Relaxed structures from a DFT study of a Ga vacancy near the interface of Al2O3 on As-terminated In0.5Ga0.5As(001)

They can include metastable forms and reference structures, such as a clean host or a free molecule. Learned potentials proposed many of the starting structures, and made any amorphous part.

A periodic cell (Al58As56Ga23H4In24O81, net moment 1 μB), relaxed in HSE06:
246
Lattice="11.849 0 0 0 11.7451 0 -0.5169 -0.4714 31.2563" pbc="T T T"
As 4.02 4.673 0.143
As 0.929 0.614 0.263
As 8.426 1.748 0.414
As 10.644 4.637 0.418
H 5.23 5.553 0.419
As 8.18 7.534 0.363
As 0.598 6.348 0.515
As 3.521 9.236 0.622
As 9.728 9.408 0.778
In 5.92 2.565 1.244
In 5.856 8.585 1.53
In -0.003 2.63 1.622
Ga 2.704 11.355 1.589
Ga 8.695 11.48 1.757
Ga 2.599 5.635 1.885
Ga 9.059 5.696 1.949
In 11.724 8.306 2.12
As 4.226 1.229 2.873
As 7.351 4.093 3.006
As 10.153 1.204 3.201
As 4.248 7.078 3.155
As 7.344 9.992 3.219
As 1.418 4.045 3.339
As 1.445 10.01 3.308
As 10.193 6.899 3.745
In 5.71 11.562 4.503
Ga 2.945 2.622 4.56
As 8.84 2.788 4.58
In 5.767 5.526 4.618
Ga 2.885 8.54 4.67
Ga 8.758 8.605 4.779
In 11.742 11.531 4.768
In 11.685 5.181 5.186
As 7.368 1.297 5.957
As 1.53 1.301 6.132
As 4.178 4.149 6.134
As 1.484 7.082 6.122
As 7.287 7.136 6.122
As 4.189 10.137 6.102
As 10.108 10.098 6.205
In -0.101 3.114 7.246
Ga 8.796 -0.061 7.55
In 5.835 2.77 7.551
Ga 2.864 5.719 7.611
In -0.054 8.628 7.572
In 5.78 8.723 7.615
Ga 2.857 11.595 7.622
Ga 8.475 6.077 7.934
As 10.202 1.533 8.837
As 1.482 4.259 9.044
As 7.415 10.22 9.035
As 4.256 1.315 9.079
As 7.361 4.268 9.093
As 4.21 7.209 9.058
As 1.474 10.144 9.075
As 10.168 7.283 9.163
In -0.135 -0.003 10.402
Ga 2.859 2.818 10.501
Ga 8.836 2.827 10.475
Ga 2.83 8.646 10.533
In 5.838 -0.124 10.588
In -0.124 5.673 10.553
In 5.741 5.773 10.592
Ga 8.761 8.807 10.584
As 1.437 1.414 11.953
As 7.443 1.437 11.979
As 10.131 4.228 12.037
As 1.418 7.199 11.989
As 7.366 7.272 11.986
As 4.246 10.08 11.974
As 10.173 10.291 11.986
As 4.179 4.26 12.052
Ga 2.842 -0.125 13.274
Ga 8.707 5.746 13.391
Ga 8.821 0.032 13.473
In 5.862 2.864 13.535
Ga 2.72 5.702 13.478
In -0.139 8.717 13.456
In -0.114 2.808 13.587
In 5.801 8.671 13.586
As 4.183 1.287 14.766
As 10.024 7.197 14.834
As 1.47 10.29 14.788
As 4.056 7.154 14.916
As 7.456 10.312 14.868
As 7.355 4.458 15.041
As 10.167 1.389 15.146
As 1.414 4.285 15.127
Ga 2.886 8.899 16.249
In 5.662 -0.165 16.347
Ga 8.821 8.819 16.294
Ga 2.815 2.561 16.396
Ga 8.731 2.983 16.478
In 11.548 5.83 16.47
In -0.047 -0.196 16.584
In 5.544 5.755 16.565
As 0.778 8.022 17.466
As 6.612 8.008 17.497
H 8.443 0.378 17.737
As 4.577 3.566 17.748
As 2.15 0.608 17.77
As 7.329 1.409 17.754
As 4.707 9.635 17.83
As 10.68 9.511 17.893
As 9.993 4.564 18.241
H 1.109 7.735 18.916
Al 3.002 3.972 19.439
O 9.584 -0.215 19.74
O 1.398 4.683 19.751
O 6.865 5.932 19.83
O -0.031 1.984 19.946
Al -0.177 3.772 19.866
Al 6.901 7.874 19.908
Al 8.619 5.747 19.995
Al 1.544 1.075 20.066
Al 7.434 1.771 20.193
O 6.921 9.644 20.196
O 4.5 0.363 20.334
O 8.757 7.521 20.409
Al 10.374 1.081 20.501
O 9.1 2.367 20.522
Al 8.313 10.701 20.518
O 2.733 2.509 20.615
O 3.805 5.188 20.56
Al 5.615 10.846 20.649
O 6.06 2.804 20.72
Al 4.465 1.969 20.793
O 7.107 0.194 20.947
Al 5.457 5.775 20.876
Al 2.114 5.862 21.042
O 5.429 7.542 21.079
O 1.088 -0.098 21.266
O 2.615 7.545 21.403
O 11.124 3.886 21.587
O 8.719 4.99 21.624
O 0.372 6.409 21.585
Al 9.803 8.281 21.684
O -0.344 8.909 21.842
O 9.101 9.915 21.89
Al 9.302 3.345 22.023
Al 4.123 8.338 22.016
O 4.72 10.055 22.033
O 10.463 0.781 22.278
O 6.211 5.148 22.402
Al 1.055 7.879 22.371
Al 0.599 10.428 22.364
O 4.375 2.686 22.507
Al 6.147 3.349 22.469
O 1.963 4.794 22.504
Al 0.159 5.016 22.623
O 7.765 2.576 22.665
Al 2.694 3.243 22.786
Al 7.885 5.917 22.948
O 9.236 7.2 23.003
O 1.889 9.426 23.023
Al 9.677 10.89 23.246
Al 11.385 1.877 23.327
O 1.213 2.461 23.306
Al 4.761 11.001 23.598
O 10.074 3.03 23.672
O 4.073 7.733 23.717
O 5.851 0.774 23.758
O 11.36 10.755 23.818
O 8.438 0.084 24.06
O 3.507 0.537 24.131
Al 7.411 1.534 24.064
O 1.207 7.316 24.063
O 7.044 7.089 24.219
O 6.089 3.159 24.317
O 11.4 5.202 24.306
O 8.272 4.875 24.417
O 6.098 10.056 24.401
Al 4.607 1.959 24.471
O 8.993 9.488 24.524
O 3.196 3.323 24.628
Al 8.743 7.766 24.628
Al 2.54 8.587 24.552
Al 5.355 7.182 24.788
O 3.724 9.983 24.847
Al 9.928 4.303 24.905
O -0.057 1.413 24.991
Al 7.671 10.502 25.003
Al 1.478 2.409 25.206
Al 6.65 4.604 25.156
O 5.093 5.477 25.292
Al 0.785 6.11 25.297
Al -0.174 -0.262 25.4
Al 2.977 -0.283 25.671
Al 3.557 4.636 25.828
O 7.796 1.651 25.894
O 2.438 5.926 25.92
O 1.31 10.764 25.94
O 9.485 7.042 25.984
Al 5.276 9.854 26.006
O 0.926 3.709 26.218
O 2.411 1.322 26.268
O 4.899 2.021 26.297
O 5.29 8.095 26.309
O 2.175 8.46 26.304
O 9.805 3.453 26.446
O 10.286 0.073 26.49
Al 9.449 1.672 26.628
O 7.065 10.243 26.629
O 6.788 4.075 26.802
Al 6.492 2.319 26.916
O 0.249 6.737 26.862
O 4.369 11.128 26.871
Al 10.557 7.562 27.236
O 11.094 9.266 27.269
Al 1.088 9.576 27.342
Al 3.41 2.064 27.533
O 3.39 3.882 27.466
Al 2.092 7.008 27.459
Al 1.066 3.689 27.957
Al 5.172 7.629 28.044
Al 10.576 10.837 27.996
O 3.777 6.565 28.221
Al 9.641 3.718 28.314
Al 7.628 10.043 28.307
O 9.291 1.956 28.378
Al 6.706 4.863 28.381
O 6.548 6.596 28.446
O 0.418 11.137 28.379
O 8.309 8.493 28.516
O 1.766 2.135 28.609
O 6.81 2.093 28.626
O 1.732 8.468 28.649
Al 4.695 11.245 28.638
O 11.306 4.12 28.666
O 1.604 5.354 28.671
O 9.001 11.128 28.712
O 8.421 4.926 28.782
O 10.306 6.772 28.827
O 4.676 9.177 28.76
O 4.362 1.353 28.861
Al 3.536 4.957 28.99
O 6.485 11.221 29.026
Al 8.4 6.858 29.132
O 5.31 4.176 29.18
O 2.936 11.035 29.203
Al 7.962 0.815 29.285
Al -0.133 5.74 29.349
Al 1.505 0.458 29.361
Al 3.036 9.268 29.576
Al 5.43 2.453 29.762
H 9.717 9.125 30.628

A periodic cell (Al58As56Ga23H4In24O81, charge -2, net moment 1 μB), relaxed in HSE06:
246
Lattice="11.849 0 0 0 11.7451 0 -0.5169 -0.4714 31.2563" pbc="T T T"
As 4.142 4.468 0.036
As 8.164 7.748 0.208
As 0.976 0.651 0.268
As 10.786 4.809 0.251
As 7.618 1.967 0.4
H 5.313 5.372 0.401
As 0.765 6.479 0.442
As 3.495 9.384 0.645
As 9.623 9.685 0.641
In -0.021 2.712 1.497
In 5.799 8.614 1.499
Ga 9.038 5.836 1.631
Ga 2.795 11.541 1.709
Ga 8.389 11.661 1.727
Ga 2.688 5.517 1.77
In 11.713 8.53 1.863
In 7.411 3.927 2.492
As 4.286 1.437 2.865
As 10.139 1.148 3.036
As 4.203 7.018 3.073
As 1.46 10.027 3.239
As 7.222 10.03 3.208
As 1.432 4.006 3.263
As 10.122 7.136 3.387
In 5.657 5.225 4.323
As 8.775 2.551 4.545
In 5.528 11.58 4.472
Ga 2.865 2.487 4.57
Ga 2.833 8.482 4.587
In 11.627 11.399 4.649
In 11.703 5.534 4.683
Ga 8.611 8.533 4.704
As 7.314 1.135 6.029
As 7.188 6.913 5.951
As 1.394 1.151 6.096
As 4.112 4.049 6.097
As 1.453 7.053 6.104
As 4.144 10.014 6.083
As 10.018 9.986 6.146
As 10.073 4.14 6.2
In 5.784 2.69 7.541
Ga 2.799 5.573 7.54
Ga 8.649 5.677 7.531
In 5.749 8.493 7.485
In 11.712 2.653 7.585
In 11.68 8.52 7.564
Ga 2.768 11.45 7.562
Ga 8.695 11.484 7.569
As 4.17 1.198 9.027
As 10.062 1.21 9.034
As 7.328 4.185 9.049
As 4.138 7.069 9.013
As 7.309 10.01 9.012
As 1.42 4.159 9.056
As 10.033 7.101 9.053
As 1.403 10.01 9.065
Ga 2.81 2.699 10.485
Ga 8.713 2.709 10.473
In 5.701 5.633 10.524
In 11.617 5.596 10.497
Ga 2.775 8.512 10.495
Ga 8.702 8.615 10.52
In 5.757 11.486 10.519
In 11.662 11.507 10.514
As 1.389 1.295 11.959
As 7.347 1.296 11.975
As 10.066 4.111 12.016
As 4.132 4.151 12.036
As 1.355 7.069 11.973
As 7.293 7.135 11.976
As 4.178 9.965 11.958
As 10.073 10.083 12.026
Ga 2.8 11.515 13.278
Ga 8.65 5.626 13.369
Ga 8.763 -0.09 13.451
In 5.799 2.752 13.521
Ga 2.674 5.587 13.459
In -0.183 8.575 13.469
In -0.165 2.711 13.568
In 5.75 8.565 13.557
As 4.137 1.187 14.788
As 9.964 7.07 14.839
As 1.417 10.183 14.791
As 4.006 7.053 14.915
As 7.4 10.208 14.867
As 7.304 4.349 15.036
As 10.12 1.283 15.133
As 1.371 4.177 15.13
Ga 2.851 8.81 16.244
Ga 8.778 8.719 16.276
Ga 2.774 2.465 16.416
In 5.632 11.489 16.358
Ga 8.698 2.885 16.458
In 11.513 5.738 16.464
In 5.523 5.679 16.559
In -0.084 11.465 16.586
As 0.731 7.938 17.471
As 6.572 7.944 17.51
H 8.426 0.299 17.77
As 2.109 0.522 17.797
As 7.314 1.332 17.781
As 4.547 3.495 17.764
As 4.657 9.556 17.841
As 10.629 9.424 17.879
As 9.976 4.525 18.273
H 1.039 7.634 18.924
Al 3.011 3.996 19.451
O 9.636 -0.189 19.761
O 1.416 4.715 19.768
Al -0.16 3.801 19.887
O 6.894 5.953 19.856
Al 6.926 7.897 19.914
O 0.004 2.014 19.975
Al 8.648 5.767 20.01
Al 1.566 1.087 20.084
Al 7.48 1.779 20.209
O 6.957 9.677 20.185
O 4.572 0.4 20.325
O 8.783 7.548 20.421
Al 10.415 1.107 20.53
Al 8.362 10.722 20.527
O 9.137 2.384 20.552
O 2.757 2.52 20.603
O 3.833 5.224 20.552
Al 4.51 2.019 20.749
O 6.122 2.833 20.72
Al 5.672 10.886 20.685
Al 5.484 5.809 20.895
O 7.166 0.212 20.995
Al 2.145 5.901 21.052
O 5.462 7.577 21.099
O 1.122 -0.071 21.304
O 2.652 7.58 21.423
O 11.157 3.921 21.611
O 8.754 5.019 21.641
O 0.409 6.445 21.606
Al 9.842 8.311 21.692
O -0.307 8.942 21.875
O 9.142 9.944 21.907
Al 9.339 3.375 22.049
Al 4.158 8.38 22.036
O 4.761 10.099 22.053
O 10.511 0.811 22.306
O 6.244 5.179 22.413
Al 1.095 7.91 22.404
Al 0.631 10.462 22.408
O 4.417 2.728 22.476
Al 6.184 3.376 22.473
O 2.007 4.826 22.507
Al 0.201 5.048 22.644
O 7.803 2.613 22.69
Al 2.746 3.279 22.798
Al 7.923 5.952 22.96
O 9.273 7.237 23.009
O 1.927 9.459 23.051
O 1.259 2.505 23.314
Al 9.712 10.922 23.272
Al 11.431 1.914 23.356
Al 4.801 11.047 23.625
O 10.115 3.062 23.697
O 4.116 7.783 23.735
O 5.896 0.818 23.793
O 11.392 10.794 23.861
O 8.479 0.132 24.077
O 3.55 0.591 24.146
Al 7.456 1.585 24.101
O 1.257 7.339 24.087
O 7.085 7.132 24.223
O 6.121 3.204 24.322
O 11.438 5.239 24.319
O 8.314 4.914 24.424
O 6.14 10.095 24.415
Al 4.654 2.004 24.506
O 9.021 9.534 24.534
O 3.261 3.371 24.625
Al 8.783 7.809 24.634
Al 2.585 8.626 24.582
Al 5.4 7.236 24.808
Al 9.969 4.341 24.934
O 3.766 10.039 24.867
O 0.012 1.456 25.012
Al 7.706 10.558 25.018
Al 1.54 2.458 25.213
Al 6.69 4.648 25.16
O 5.139 5.528 25.295
Al 0.841 6.12 25.329
Al -0.138 -0.21 25.447
Al 3.024 -0.224 25.699
Al 3.605 4.685 25.842
O 7.84 1.713 25.922
O 2.512 5.998 25.929
O 9.549 7.087 25.97
Al 5.322 9.921 26.033
O 1.361 10.826 25.958
O 1.017 3.808 26.18
O 2.475 1.389 26.285
O 4.947 2.083 26.32
O 5.339 8.162 26.316
O 2.228 8.52 26.328
O 10.32 0.153 26.532
O 9.855 3.504 26.478
O 7.102 10.35 26.644
Al 9.476 1.748 26.702
O 6.843 4.135 26.8
O 0.296 6.806 26.862
O 4.422 11.2 26.889
Al 6.534 2.385 26.95
Al 10.603 7.646 27.228
O 11.145 9.352 27.265
Al 1.142 9.64 27.366
O 3.43 3.936 27.479
Al 2.153 7.058 27.489
Al 3.472 2.116 27.578
Al 1.182 3.781 27.934
Al 10.618 10.91 28.04
Al 5.228 7.698 28.055
O 3.856 6.619 28.239
Al 7.694 10.147 28.317
Al 9.729 3.806 28.398
Al 6.784 4.935 28.375
O 6.626 6.676 28.383
O 8.421 8.595 28.388
O 0.465 11.207 28.387
O 9.352 2.049 28.456
O 1.82 2.2 28.604
O 6.855 2.155 28.634
O -0.436 4.211 28.586
O 1.681 5.458 28.636
Al 4.752 -0.427 28.671
O 1.784 8.529 28.664
O 8.492 5.026 28.76
O 10.366 6.861 28.815
O 4.722 9.243 28.766
O 9.048 11.249 28.775
O 4.429 1.412 28.904
Al 3.638 5.006 29.025
Al 8.457 6.973 29.08
O 6.539 11.277 29.068
O 5.415 4.226 29.174
O 2.977 11.102 29.183
Al -0.064 5.822 29.311
Al 1.552 0.526 29.382
Al 7.997 0.954 29.373
Al 3.081 9.343 29.599
Al 5.479 2.495 29.887
H 9.573 9.455 30.486

A periodic cell (Al116As112Ga47H8In48O162, charge +1), relaxed in HSE06:
493
Lattice="11.849 11.7451 0 -11.849 11.7451 0 -0.5169 -0.4714 31.2563" pbc="T T T"
As 4.143 4.707 0.194
As -10.96 12.454 0.199
As -3.93 13.777 0.244
As 4.126 16.442 0.217
As -3.745 7.694 0.267
As 0.943 12.436 0.253
As 7.965 13.768 0.258
As -3.693 19.385 0.346
As -1.194 4.831 0.396
H 5.273 5.703 0.402
As -1.212 16.496 0.404
H 5.208 17.494 0.42
As 0.673 6.495 0.484
As 0.629 18.177 0.516
As -8.429 9.278 0.615
As 3.498 9.336 0.646
As -2.263 9.643 0.622
As 9.65 9.576 0.765
In -0.048 2.74 1.545
In -6.097 8.659 1.531
In 5.831 8.686 1.544
Ga -9.274 11.385 1.578
Ga 2.707 11.467 1.615
In -0.001 14.475 1.583
In -6.214 14.578 1.594
In 5.749 14.687 1.649
Ga -3.403 11.667 1.673
Ga 8.559 11.697 1.762
Ga 2.631 5.713 1.894
Ga -2.84 5.913 1.873
In -0.143 8.606 1.867
Ga 2.582 17.413 1.936
Ga -2.804 17.564 1.937
In -0.199 20.14 2.096
As -7.819 13.009 2.973
As 4.173 13.046 3
As -1.828 13.053 3.039
As -4.461 4.398 3.115
As 10.099 13.122 3.11
As -4.529 16.003 3.087
As 4.22 7.176 3.171
As -4.636 10.122 3.174
As 7.285 10.115 3.225
As 4.168 18.9 3.183
As 1.409 4.112 3.276
As 1.407 10.132 3.284
As 1.362 21.807 3.322
As 1.376 15.832 3.365
As -1.698 7.293 3.499
As -1.693 18.73 3.757
In -6.254 11.62 4.551
In 5.705 11.654 4.632
As -3.071 14.574 4.554
Ga 8.702 14.568 4.584
Ga 2.819 8.634 4.676
In -0.229 11.63 4.674
In 11.589 11.601 4.663
Ga -9.034 14.448 4.663
Ga 2.881 14.437 4.659
In -6.148 17.398 4.697
In 5.72 17.451 4.692
Ga 2.796 20.341 4.696
In -0.127 5.647 4.759
Ga -3.198 8.746 4.757
Ga 8.706 8.695 4.777
In -0.206 16.986 5.207
As -4.544 13.096 5.952
As -7.722 10.149 6.138
As 4.117 10.195 6.121
As -10.438 13.022 6.126
As 1.41 13.086 6.128
As 7.334 13.106 6.087
As -1.815 4.243 6.153
As 4.123 4.205 6.157
As -4.559 7.226 6.152
As 1.448 7.189 6.158
As 7.239 7.233 6.157
As -1.802 10.2 6.174
As 10.047 10.173 6.21
As 4.17 15.961 6.165
As 1.435 18.867 6.158
In -0.166 14.917 7.272
In -0.172 2.784 7.585
Ga 2.772 5.723 7.621
Ga -3.163 5.766 7.608
In -6.084 8.745 7.628
In -0.176 8.682 7.598
Ga -9.067 11.6 7.63
Ga 2.749 11.63 7.632
Ga -3.108 11.741 7.566
Ga 8.678 11.664 7.615
In 5.774 14.54 7.635
In -6.071 14.554 7.573
Ga 2.834 17.501 7.643
In -0.122 20.427 7.576
In 5.675 8.759 7.652
Ga -3.443 17.878 7.968
As -1.705 13.327 8.853
As -4.473 10.259 9.041
As -4.511 4.303 9.095
As 1.399 4.272 9.067
As -1.792 7.237 9.072
As 4.116 7.215 9.069
As -10.421 10.143 9.106
As 1.396 10.161 9.086
As 7.327 10.196 9.094
As -7.658 13.082 9.071
As 4.155 13.083 9.096
As 10.074 13.093 9.069
As -4.535 16.043 9.105
As 1.441 16.035 9.059
As 4.192 18.981 9.075
As -1.732 19.068 9.18
In -0.2 11.767 10.417
In -0.179 -0.11 10.544
Ga -3.119 2.838 10.529
Ga 2.8 2.828 10.521
In -0.224 5.73 10.536
Ga -3.127 8.771 10.537
Ga -3.06 14.599 10.506
Ga 2.797 14.587 10.54
In -6.114 5.771 10.576
In 5.672 5.788 10.597
Ga -9.045 8.649 10.552
Ga 2.752 8.662 10.556
Ga 8.688 8.796 10.633
In -6.064 11.642 10.586
In 5.751 11.645 10.602
In -0.168 17.448 10.561
As 1.403 1.405 11.98
As -1.763 4.24 12.044
As 1.359 7.191 11.998
As -4.517 7.277 11.989
As 7.302 7.256 12.017
As -7.638 10.097 11.987
As 4.181 10.087 11.991
As -1.735 10.276 11.963
As -4.45 13.187 11.983
As 1.382 13.165 11.972
As 7.367 13.17 12.021
As 1.388 18.948 12.008
As 4.129 4.267 12.062
As 10.099 10.227 12.082
As -1.753 15.998 12.053
As 4.148 16.034 12.055
Ga -9.035 11.624 13.309
Ga 2.787 11.627 13.302
Ga -3.179 5.753 13.403
Ga -3.187 17.487 13.42
Ga 2.672 5.706 13.496
In -0.187 8.728 13.451
Ga -3.067 11.765 13.471
Ga 8.76 11.774 13.515
In -6.027 14.61 13.535
In 5.802 14.62 13.55
Ga 2.694 17.452 13.498
In -0.169 20.426 13.51
In -0.154 2.819 13.589
In -6.075 8.677 13.582
In 5.745 8.679 13.598
In -0.15 14.566 13.602
As -1.855 7.203 14.84
As -10.406 10.278 14.814
As 1.426 10.278 14.807
As -7.683 13.032 14.787
As 4.146 13.031 14.785
As 4.014 7.157 14.935
As -4.424 10.304 14.877
As 7.404 10.296 14.898
As -1.863 18.921 14.871
As 4.032 18.914 14.93
As -4.526 4.452 15.046
As -1.703 1.382 15.149
As 1.391 4.271 15.136
As -1.705 13.119 15.138
As 1.398 16.023 15.139
As -4.532 16.186 15.054
Ga -3.053 8.813 16.302
Ga 8.787 8.807 16.313
Ga -8.986 8.898 16.286
Ga 2.848 8.897 16.28
In -6.203 11.577 16.364
In 5.619 11.576 16.372
Ga -9.049 14.303 16.415
Ga 2.794 14.304 16.417
Ga -3.138 2.974 16.473
In -0.32 5.831 16.462
Ga -3.134 14.708 16.471
In -0.314 17.561 16.485
In 5.515 5.75 16.568
In -6.325 5.755 16.562
In -11.92 11.544 16.603
In -0.076 11.544 16.603
As -5.255 8.002 17.505
As 0.745 8.018 17.487
As 6.579 7.998 17.51
As 0.751 19.761 17.488
H -3.406 12.103 17.73
H 8.431 12.104 17.722
As 4.583 15.296 17.75
As -9.71 12.345 17.775
As 2.135 12.342 17.774
As -4.516 13.136 17.759
As 7.322 13.14 17.754
As -7.267 15.29 17.758
As -1.197 9.501 17.91
As -7.14 9.627 17.859
As 4.689 9.619 17.86
As -1.194 21.245 17.908
As -1.845 4.539 18.238
As -1.846 16.273 18.248
H 1.067 7.719 18.936
H 1.069 19.467 18.939
Al 3.016 3.96 19.446
Al 3.019 15.7 19.442
O -2.25 11.515 19.743
O 9.597 11.518 19.737
O 1.415 4.67 19.757
O -4.965 5.91 19.822
O 1.417 16.409 19.757
O -4.966 17.656 19.828
Al -0.16 3.756 19.862
Al -4.928 7.852 19.904
Al 6.916 7.853 19.909
Al -0.157 15.495 19.867
O -0.007 1.968 19.959
Al -3.21 5.723 19.975
O -0.003 13.708 19.963
Al -3.211 17.468 19.977
Al -10.282 12.804 20.074
Al 1.573 12.8 20.075
O -4.905 9.62 20.195
O 6.941 9.623 20.195
Al -4.382 13.496 20.19
Al 7.462 13.497 20.186
O -7.334 12.101 20.317
O 4.516 12.095 20.325
O -3.07 7.495 20.398
O -3.074 19.241 20.401
Al -1.452 1.062 20.497
O -2.72 2.347 20.517
Al -3.519 10.679 20.517
Al 8.33 10.681 20.513
Al -1.447 12.802 20.501
O -2.714 14.087 20.522
O 3.827 5.168 20.571
Al -6.226 10.824 20.611
Al 5.628 10.827 20.632
O 2.756 14.243 20.646
O 3.828 16.911 20.567
O -9.097 14.248 20.66
O -5.752 14.54 20.712
O 6.091 14.537 20.715
Al -7.347 13.708 20.772
Al 4.498 13.703 20.779
Al -6.368 5.752 20.873
Al 5.481 5.754 20.88
O -4.729 11.918 20.938
O 7.123 11.921 20.942
Al 2.139 17.584 21.047
Al 2.137 5.842 21.053
O -6.394 7.518 21.082
O 5.455 7.519 21.091
O -10.728 11.624 21.268
O 1.132 11.624 21.274
O 2.638 7.522 21.415
O 2.637 19.267 21.404
O -0.7 3.872 21.587
O -3.105 4.965 21.601
O 0.398 6.388 21.607
O -0.696 15.611 21.593
O -3.1 16.71 21.604
O 0.397 18.13 21.6
Al -2.01 8.253 21.664
Al -2.016 20.001 21.666
O -0.309 8.888 21.849
O -0.314 20.631 21.844
O -2.713 9.883 21.877
O 9.131 9.886 21.876
Al -2.512 3.329 22.012
Al -7.703 8.32 22.005
Al 4.146 8.322 22.017
O -7.115 10.038 22.009
O 4.742 10.038 22.027
Al -2.508 15.073 22.015
O -1.357 0.752 22.276
O -1.346 12.489 22.279
O -5.604 5.129 22.402
Al 1.084 7.853 22.392
Al 0.647 10.402 22.363
O -5.6 16.874 22.405
Al 1.081 19.598 22.38
Al 0.639 22.147 22.359
O 1.991 4.759 22.505
O -7.43 14.4 22.505
O 4.414 14.399 22.509
Al -5.665 15.074 22.463
Al 6.181 15.074 22.464
O 1.994 16.509 22.506
Al 0.193 4.986 22.632
O -4.049 14.3 22.646
O 7.798 14.3 22.649
Al 0.196 16.732 22.631
Al 2.714 3.192 22.729
Al 2.719 14.948 22.751
Al -3.924 5.894 22.921
Al -3.919 17.639 22.923
O -2.58 7.17 22.985
O -9.928 9.399 23.024
O 1.928 9.4 23.034
O -2.582 18.919 22.991
Al -2.113 10.856 23.22
Al 9.727 10.859 23.221
Al -0.435 1.847 23.328
O 1.243 2.418 23.3
Al -0.426 13.591 23.329
O 1.248 14.169 23.308
Al -7.055 10.977 23.572
Al 4.798 10.976 23.592
O -1.742 3.007 23.667
O -7.746 7.721 23.71
O 4.104 7.723 23.722
O -5.954 12.491 23.748
O -1.739 14.743 23.671
O -0.439 10.731 23.819
O 5.894 12.493 23.752
O -0.446 22.482 23.812
O -3.379 11.767 24.014
O 8.471 11.772 24.027
Al -4.375 13.227 24.013
Al 7.471 13.231 24.019
O 1.238 7.298 24.092
O -8.308 12.255 24.111
O 3.544 12.254 24.129
O 1.239 19.038 24.079
O -4.764 7.042 24.24
O -4.765 18.781 24.248
O -0.398 5.17 24.321
O -5.725 14.897 24.315
O 6.121 14.896 24.315
O -0.399 16.913 24.321
O -3.531 4.854 24.386
O -5.723 10.005 24.366
O 6.133 10.014 24.391
Al -7.212 13.683 24.427
Al 4.64 13.682 24.44
O -3.524 16.598 24.386
Al -9.271 8.567 24.546
O -2.805 9.436 24.52
O 9.043 9.439 24.521
O 3.222 3.289 24.608
Al -3.047 7.715 24.622
Al 2.58 8.568 24.56
O 3.225 15.037 24.62
Al -3.052 19.464 24.628
Al -6.463 7.176 24.78
Al 5.385 7.176 24.791
O -8.087 9.964 24.839
Al -1.886 4.29 24.895
O 3.767 9.963 24.859
Al -1.883 16.026 24.897
O -0.032 1.4 25.005
Al -4.143 10.444 24.95
Al 7.715 10.451 24.976
O -0.021 13.139 25.004
Al -5.171 4.633 25.102
Al -5.169 16.385 25.096
Al 1.53 2.384 25.198
Al 1.533 14.125 25.21
O 5.105 5.47 25.261
Al 0.822 6.085 25.323
O 5.106 17.217 25.263
Al 0.823 17.833 25.314
Al -11.981 11.46 25.393
Al -0.124 11.456 25.396
Al -8.83 11.441 25.659
Al 3.026 11.442 25.678
Al 3.593 4.602 25.799
O -3.948 13.408 25.805
O 7.895 13.406 25.815
Al 3.597 16.349 25.812
O 2.478 5.896 25.943
O -10.497 10.733 25.926
O 1.357 10.737 25.947
O 2.475 17.636 25.941
O -2.269 6.98 25.955
Al -6.537 9.837 25.981
Al 5.322 9.836 26.004
O -2.29 18.737 25.974
O 0.993 3.674 26.233
O 0.989 15.412 26.246
O -6.53 8.081 26.312
O 5.329 8.076 26.325
O 2.227 8.431 26.316
O -9.391 13.037 26.27
O 2.463 13.039 26.288
O -6.909 13.712 26.253
O 4.942 13.716 26.266
O 2.224 20.173 26.302
O -1.988 3.447 26.443
O -1.985 15.19 26.448
O -1.516 11.786 26.486
O 10.327 11.783 26.488
Al -2.323 1.66 26.599
O -4.744 10.239 26.586
O 7.12 10.226 26.612
Al -2.323 13.404 26.599
Al -5.295 14.083 26.743
O -5.03 15.845 26.746
Al 6.555 14.078 26.764
O 6.813 15.84 26.751
O 0.305 6.696 26.917
O -7.441 11.097 26.869
O 4.42 11.102 26.885
O 0.302 18.441 26.903
Al -1.255 7.541 27.242
Al -1.25 19.279 27.247
O -0.699 9.24 27.272
Al 1.14 9.545 27.345
O -0.708 20.981 27.274
Al 1.133 21.289 27.328
O 3.512 3.843 27.443
Al 2.157 6.981 27.468
Al -8.351 13.768 27.52
Al 3.501 13.773 27.538
O 3.507 15.592 27.457
Al 2.15 18.726 27.462
Al 1.11 3.641 27.969
Al -6.645 7.605 28.044
Al -1.219 10.815 27.987
Al 10.63 10.814 27.993
Al 1.109 15.387 27.981
Al 5.215 7.606 28.059
Al -4.161 10.005 28.247
O 3.829 18.262 28.25
Al -2.157 3.701 28.295
Al -5.097 4.835 28.349
O 3.837 6.518 28.252
Al 7.69 10.01 28.284
Al -2.156 15.44 28.301
Al -5.091 16.579 28.348
O -2.473 1.927 28.367
O -5.264 6.569 28.425
O -3.457 8.453 28.387
O -11.374 11.11 28.365
O 0.466 11.113 28.391
O -2.478 13.666 28.369
O -4.953 13.762 28.41
O 6.901 13.773 28.433
O 8.374 8.458 28.471
O -5.26 18.311 28.457
O 1.855 2.113 28.61
Al -7.1 11.202 28.63
Al 4.756 11.215 28.646
O 1.853 13.86 28.626
O 1.779 20.183 28.64
O -0.493 4.092 28.669
O 1.691 5.267 28.703
O 1.79 8.44 28.659
O -2.802 11.103 28.707
O 9.055 11.105 28.727
O -0.496 15.833 28.686
O 1.68 17.02 28.714
O -3.388 4.902 28.754
O -1.51 6.744 28.827
O -7.141 9.146 28.779
O 4.716 9.148 28.788
O -3.385 16.64 28.766
O -1.504 18.486 28.836
O -7.4 13.066 28.883
O 4.455 13.076 28.901
Al 3.611 4.878 28.96
O -5.302 11.165 28.997
O 6.549 11.178 29.014
Al 3.61 16.627 28.978
Al -3.413 6.842 29.09
Al -3.407 18.58 29.127
O -8.863 11.025 29.194
O 2.986 11.03 29.199
Al -3.86 12.536 29.18
Al 8.003 12.547 29.199
O -6.426 15.826 29.21
O 5.421 15.835 29.226
Al -0.081 5.721 29.323
Al -10.292 12.186 29.339
Al -0.082 17.461 29.345
Al 1.556 12.189 29.355
Al -8.789 9.26 29.573
Al 3.074 9.266 29.586
Al -6.189 14.084 29.668
Al 5.667 14.091 29.698
H -2.391 9.392 30.443
H -2.18 20.993 30.62
